{"compound": "Al adatom on Al-terminated D023 Al3Zr(112)", "system": "bulk-truncated surface, most stable termination", "method": "r²SCAN", "remark": "this method missed its lab check on pure metals' adatoms; may include the magnetism of the slab's underside", "migration energy Em for motion along [-110] [eV]": 0.48, "Ea of diffusion ∥ [-110], formation energy included, stoichiometric crystal at 300 °C [eV]": 0.88, "transition-state energy above the lowest-lying metastable state on the migration path along [-110] [eV]": 0.32, "barrier height for migration crosswise to [-110] [eV]": 1.33, "Arrhenius activation energy for diffusion (formation + migration) at right angles to [-110], stoichiometric material at 300 °C [eV]": 1.73}
{"compound": "anatase TiO2", "space_group": "I41/amd", "system": "Cl migration by the interstitial mechanism, path: the lowest for long-range travel within one plane, charge +1", "method": "r²SCAN", "remark": "not checked against measurements", "activation energy for migration [eV]": 1.09}
{"compound": "TaB2", "space_group": "P6/mmm", "system": "Co migration by the interstitial mechanism", "method": "PBEsol on r2SCAN geometries", "remark": "not checked against measurements", "migration barrier within the (001) plane [eV]": 2.88, "3D migration barrier [eV]": 3.07, "E_sol of Co at the highest saddle point (μ_Co = E_bulk) [eV]": 6.91, "ΔE (true interstitial − most stable form, on a host atom's site) [eV]": 2.65, "diffusion barrier between interstitial sites, excluding paths that rest on a host atom's site [eV]": 0.23}
{"compound": "β-Ga2O3", "system": "Br_{i} diffusion, path: the lowest for long-range travel along one line, charge +1", "method": "r²SCAN", "remark": "not checked against measurements", "activation energy for migration [eV]": 0.12, "migration volume (positive if pressure raises the barrier) [Å³]": -2.4, "rate of change of the diffusion barrier with equibiaxial tensile strain in the (001) plane [meV/%]": 36, "strain derivative of the migration barrier for uniaxial stress along [100] (tensile strain positive) [meV/%]": -72}
{"compound": "the Al vacancy on Zr-terminated P6/mmm Zr4Al3(10-10)", "system": "ideal cut, lowest-energy termination", "method": "RPBE", "remark": "the same calculation in r2SCAN missed its lab check on pure metals' adatoms; its lowest form is Zr vacancy plus Zr on Al's site; uses lower magnetic states in which it wasn't relaxed", "migration energy Em for motion along [001] [eV]": 2.23, "Ea of diffusion ∥ [001], formation energy included, stoichiometric crystal at 300 °C [eV]": 3.01, "transition-state energy above the lowest-lying metastable state on the migration path along [001] [eV]": 2.04, "barrier height for migration crosswise to [001] [eV]": 1.01, "Arrhenius activation energy for diffusion (formation + migration) at right angles to [001], stoichiometric material at 300 °C [eV]": 1.79, "transition-state energy above the lowest-lying metastable state on the migration path across [001] [eV]": 0.82}
{"compound": "Ti2AlN", "space_group": "No. 194", "system": "Si_{i} diffusion", "method": "PBEsol on r2SCAN geometries", "remark": "not checked against measurements", "migration barrier within the (001) plane [eV]": 0.36, "upper bound on the migration barrier for three-dimensional diffusion [eV]": 6.92, "E_sol of Si at the highest saddle point (μ_Si = E_bulk) [eV]": 1.72}
{"compound": "Cu", "system": "Cu-vacancy-assisted migration of Cu-site Nb, path: the lowest for long-range travel", "method": "r²SCAN", "activation energy for migration [eV]": 0.73}
{"compound": "W2C", "space_group": "P-31m", "system": "Al migration by the vacancy mechanism, on W's site, paired with a vacancy of W", "method": "optB86b-vdW on r2SCAN geometries", "remark": "not checked against measurements; activation energies built on it missed their lab check", "migration barrier Em (∥ [001]) [eV]": 2.64, "upper bound on the migration barrier for three-dimensional diffusion [eV]": 3.01, "E_saddle,max (solute hops) − E_min (solute–vacancy pair) [eV]": 1.02}